First-principles data

Crystal	Space group	System	Theory	DOS within ~0.4 eV of E_F [states/eV per atom]
intermetallic TiNbTa8Mo2	P-1	-	LDA	1.133
Al5N4P	I-4m2	-	PBEsol	0.087
HfPt3Se6Te2	P3m1	bismuth on the selenium site (BiSe) (site 2 of 6), 1 in 18	rVV10	0.353
Sc8C2N3	C2/m	-	LDA	0.591
ZrWMoN2 (zirconium tungsten molybdenum nitride)	Cc	neutral boron in an interstitial position (B_i), 30-atom cell	PBEsol	0.444
rutile-type IrO2	-	cobalt on the iridium site (CoIr), 25% Co	LAK	0.472
Ti3Ta2NbRu6	P-3m1	W substituting for Ta, 1 in 8	SOGGA11	1.097
TaW4	I4/m	neutral Ta vacancy, 25-atom cell	HSE06	0.434
intermetallic BaCaZn2Ga2	P-3m1	-	BEEF-vdW	0.531
Nb4WC2N3	P-6m2	bismuth on the tungsten site (BiW), 1 in 4	PBEsol	0.416
Sc6P3Sb2Bi	C2/m	-	PBEsol	0.356
YCo2AlC (yttrium cobalt aluminum carbide)	Cmcm	hafnium on the yttrium site (HfY), 1 in 6	HSE06	0.351
TiNi2Si6 (titanium nickel silicide)	C2/m	-	HSE06	0.294
intermetallic MgRhPdZn	F-43m	-	r2SCAN	0.289
Ti2InS (titanium indium sulfide)	R3m	-	HSEsol	0.511
WTiC2 (tungsten titanium carbide)	Pmm2	neutral carbon-site vacancy (VC) (next to 4 Ti and 2 W), 32-atom cell	r2SCAN	0.683